Calculated properties

According to PET-OMat-S (machine-learned potential), Sc2MnAlC (C2/m) has a volume of 15.4 A^3/atom.
At the HSEsol+SOC level, Hg replacing Cd (site 2 of 3) in Cd3KLiO4 (Cm, no. 8) (6.67% Hg) shows a theoretical maximum bandgap in the neighbourhood of the Fermi energy of 1.947 eV and a theoretical E_LUMO − E_HOMO of 1.947 eV.
At the BEEF-vdW level, Cu2Te3Zr (C2/m, no. 12) shows an electronic density of states near the Fermi level (within about 0.4 eV) of 0.126 states/eV per atom.
At the hybrid DFT (HSE06) level, the (110) surface of Ru2RhAl3 (P4/mmm) (8.4 Å film) shows a theoretical band gap of 0.00 eV.
At the HSE12 level, a (100)-oriented surface of Br3Rb2Tl (Immm, no. 71) (9.5 Å film) shows an IP of 5.88 eV.
At the DFT (PBEsol) level, a (100)-oriented surface of AlSn2Ti5 (I4/mcm, no. 140) (10.5 Å film) shows an electronic density of states near the Fermi level (within about 0.2 eV) of 1.394 states/eV per atom.
According to HISS, the (100) surface of Sr2NiO3Cl (P4/nmm) (3.8 Å film) (remark: doubtful: it includes the strain energy of another functional's geometry) has a surface energy σ of 0.72 J/m^2.
According to r²SCAN+rVV10, O replacing N (site 8 of 8) in GaInN2 (Cm, no. 8) (1 in 16) has an energy of substitution of -1.61 eV.
According to r²SCAN+D3(BJ), Ga6NZr10 (P-31m, no. 162) has an electronic density of states near the Fermi level (within about 0.4 eV) of 0.750 states/eV per atom.
At the PBEsol+D3 level, Bi replacing Si in O4SiSn (Cmmm, no. 65) (1 in 4) (remark: doubtful) shows a total spin magnetic moment of the cell of 0.130 μ_B and a maximum spin magnetic moment on a single atom of 0.028 μ_B.
At the DFT (r2SCAN) level, Ga replacing Au in AuPt6Sn (P4/mmm, no. 123) (1 in 4) shows an energy of substitution of -2.04 eV.
According to HSEsol, a (001)-oriented surface of Pd3Se4Tl2 (Fmmm, no. 69) (12.0 Å film) has an EA of 3.93 eV.
According to PET-MAD-S 1.6 (machine-learned potential), CdHg2S3 (Cmc21) has a G_VRH of 13.58 GPa, a VRH-averaged elastic modulus E of 37.69 GPa, a ν (Hill average) of 0.388, a longitudinal acoustic velocity (polycrystalline average) of 3.373 km s⁻¹, a transverse sound velocity v_t of the polycrystalline aggregate of 1.444 km s⁻¹ and a Debye temperature Θ_D from the average sound velocity of 164.2 K.
According to r²SCAN+D3(BJ), the (001) surface of Ti3Nb2 (I4/mmm) (7.3 Å film) has a surface energy σ of 2.16 J/m^2.
At the DFT (PBEsol) level, MnFeB2 (Amm2) shows an electronic density of states near the Fermi level (within about 0.4 eV) of 0.637 states/eV per atom, a spin polarisation of the electronic states near the Fermi level of -23.03 % and a maximum spin magnetic moment on a single atom of 1.593 μ_B.
At the DFT (r2SCAN) level, In replacing Ti (6-fold site) in NiTi2 (Fd-3m, no. 227) (1 in 16) shows a cell parameter a of 11.30 angstrom, a doped-site bond distance d_avg, averaged over the 6 nearest neighbours of 2.605 angstrom and a volumetric strain based on volume per atom of 1.468 %.
According to DFT (r2SCAN), F substituting for Cl (site 4 of 4) in KMo2O2Cl7 (C2/c) (1 in 14) has a total spin magnetic moment of the cell of 4 μ_B and a maximum spin magnetic moment on a single atom of 0.475 μ_B.
According to hybrid DFT (HSE06), BaZnTiSe4 (P4/nbm) has a volume of 30.1 A^3/atom.
At the rVV10 level, a 2D sheet of uranyl fluoride (R-3m, no. 166) (3 layers) shows a harmonic average of the effective mass of holes over crystal directions of 6.761 m₀.
At the HISS level, BaMgAgGe2 (I-4m2) shows an electronic density of states near the Fermi level (within about 0.4 eV) of 0.232 states/eV per atom.
At the DFT (LDA) level, the (10-10) surface of Hf3IrAu2Al3 (P-62m) (5.8 Å film) shows a vacuum work function of 3.50 eV.
At the HISS level, Ti replacing vanadium in a sheet of Se5V (1 in 6) shows a total spin magnetic moment of the cell of 4.935 μ_B and a maximum spin magnetic moment on a single atom of 1.599 μ_B.
At the DFT (PBEsol) level, Al replacing Sn (site 3 of 3) in Ge4Sn3Te7 (Cm, no. 8) (1 in 12) shows a cell parameter a of 7.361 angstrom, a cell length b of 4.264 angstrom, a c of 25.06 angstrom, a doped-site bond distance d_avg, averaged over the 6 nearest neighbours of 2.982 angstrom and a volumetric strain based on volume per atom of -1.101 %.
According to rigid-ion Morse (force field), a (110)-oriented surface of MgO3Zn2 (C2221, no. 20) (8.6 Å film) has a surface energy σ of 1.98 J/m^2.
At the MVS level, the (110) surface of NpTe (Pm-3m) (15.7 Å film) shows an electronic density of states near the Fermi level (within about 0.2 eV) of 0.412 states/eV per atom, a spin polarisation of the electronic states near the Fermi level of 24.39 % and a maximum spin magnetic moment on a single atom of 4.345 μ_B.
According to rVV10, a (001)-oriented surface of AsGaMg (C2, no. 5) (15.0 Å film) (remark: doubtful: the cell's symmetry or starting geometry may have kept it from a lower structure) has a vacuum work function of 3.49 eV.
According to HSEsol, Ca3F2Sn (Cmcm, no. 63) has a theoretical maximum bandgap in the neighbourhood of the Fermi energy of 1.446 eV and a theoretical E_LUMO − E_HOMO of 1.446 eV.
At the hybrid DFT (HSE06) level, the (100) surface of KPbF2Br (Cmcm) (8.9 Å film) shows an IP of 6.93 eV.
At the hybrid DFT (HSE06) level, BiInMgSn (P4mm, no. 99) (remark: doubtful) shows an average electron speed at the Fermi level of 9.754 10⁵ m/s.
At the DFT (PBEsol) level, a (001)-oriented surface of Al2Au6Cu (Fmmm, no. 69) (12.4 Å film) shows a vacuum work function of 4.88 eV.
According to r²SCAN+rVV10, a (010)-oriented surface of Ge2Ni2Pd (Pm, no. 6) (9.2 Å film) has a vacuum work function of 4.83 eV.
According to DFT (PBEsol), In replacing Hg in C2HgIKN2 (Cmcm, no. 63) (1 in 6) has an energy of substitution of 1.08 eV.